Simulation summary

| Compound | Case | Method | Remark | O 1s binding energy shift in the initial-state approximation, relative to the O mean in the pristine film [eV] | Change in the atom's initial-state O 1s binding energy on introducing the defect [eV] |
|---|---|---|---|---|---|
| a-In–Ga–Zn–O with cation ratio In:Ga:Zn = 1:1:2 | O atom (bonded to 1 In and 2 Zn; 3.62 Å from the defect) at an O vacancy with one H 3.1 Å away (charge -1; as H on metal; the missing O was bonded to 1 In, 1 Ga and 2 Zn; the metals nearest to the vacant site are In at 1.7 Å, In at 2.1 Å, Zn at 2.2 Å, Ga at 2.7 Å and Zn at 3.2 Å) | r²SCAN | not checked against measurements; a learned potential made the glass; metals trap two of the electrons, and in HSE06 such forms are almost never as stable as charge +1; includes a lasting rearrangement of the glass; without the cell's charged background, about 0.2 eV higher per unit of positive charge; with the core hole its sign may differ | -0.71 | -0.04 |